{"formula": "Ag3BiI6 (silver bismuth iodide)", "sg": "P312, No. 149", "xc": "HSE06 with spin-orbit coupling", "HSE06 k-linear spin-splitting coefficient at the VBM [eV Å]": 0.05, "overall proportion of CBM spin polarization along one axis from HSE06 [%]": 43, "difference between the minimum direct gap and the fundamental gap (HSE06+SOC) [eV]": 0.00, "overall weight of one spin axis in the VB-edge spin texture with the HSE06 hybrid functional [%]": 100, "HSE06 VBM valley splitting [meV]": 0.000}
{"formula": "FeHfTe (iron hafnium telluride)", "sg": "F-43m, No. 216", "xc": "r2SCAN", "V/N [Å^3/atom]": 18}
{"formula": "NaAsF6", "sg": "Fm-3m", "xc": "r2SCAN", "ρ_calc [g/cm³]": 2.71, "formation energy ΔEcp relative to the most competing phases [meV per atom]": 9}
{"formula": "Ti-W compound Ti2W", "sg": "P-3m1, No. 164", "xc": "PBEsol", "Allen–Dynes logarithmic average frequency [meV]": 16.7, "London penetration depth λL in the clean limit [nm]": 53, "coherence length ξ of the defect-free superconductor [nm]": 17, "superconducting gap anisotropy on the Fermi surface [%]": 36, "λep⟨(ħω)²⟩ [meV²]": 404}
{"formula": "Li-Ag-Al compound LiAg2Al5", "sg": "R-3m, No. 166", "xc": "r2SCAN", "V/N [Å^3/atom]": 16}
{"formula": "LuAlF6 (lutetium aluminum fluoride)", "sg": "I4/m, No. 87", "xc": "r2SCAN", "ρ_calc [g/cm³]": 4.40, "formation energy ΔEcp relative to the most competing phases [meV per atom]": 30, "E_coh [eV per atom]": 5.75}
{"formula": "Cs3BP2", "sg": "C2/c, No. 15", "xc": "HSE06", "calculated band gap Eg [eV]": 2.5}
{"formula": "Cd7In2Te10", "sg": "C2", "xc": "HSE06+D3", "V/N [Å^3/atom]": 34}
{"formula": "NiBi6Cl (nickel bismuth chloride)", "sg": "C2/m, No. 12", "xc": "r2SCAN+rVV10", "ρ_calc [g/cm³]": 9.02, "formation energy ΔEcp relative to the most competing phases [meV per atom]": 61, "E_coh [eV per atom]": 2.84, "DOS at EF [per eV per atom]": 0.27}
{"formula": "Na5SiP3", "sg": "C2/m, No. 12", "case": "temperature: 300", "xc": "Boltzmann equation in PET-MAD, on a structure that the potential relaxed and DFT didn't", "mean phonon thermal conductivity κph at 300 K from the Peierls-Boltzmann equation with a learned interatomic potential [W/m·K]": 0.85, "highest principal lattice thermal conductivity at 300 K from the Peierls–Boltzmann equation with a machine-learned force field [W/m·K]": 0.98, "lattice thermal conductivity along the least conductive direction at 300 K (BTE, machine-learned potential) [W/m·K]": 0.77, "κL anisotropy (max/min) at 300 K from the phonon BTE with an ML potential": 1.27, "average lattice thermal conductivity without isotope scattering at 300 K from the Boltzmann transport equation with a machine-learned interatomic potential [W/m·K]": 0.86, "average phonon broadening relative to mode frequency at 300 K from the BTE with a machine-learning force field [%]": 7.7}
{"formula": "KH4ClF4", "sg": "I4_1/a, No. 88", "xc": "r2SCAN+rVV10", "net spin moment [Bohr magnetons per atom]": 0.0}
{"formula": "Ca-Lu-Pd compound Ca3LuPd4", "sg": "Im-3m, No. 229", "xc": "r2SCAN, quasi-harmonic to first order", "mean linear thermal expansion coefficient at 300 K from r2SCAN [×10⁻⁶ K⁻¹]": 18.2, "r2SCAN-calculated mean Grüneisen constant at 300 K": 2.00, "(∂P/∂T)_V at 300 K (r2SCAN) [MPa/K]": 3.85}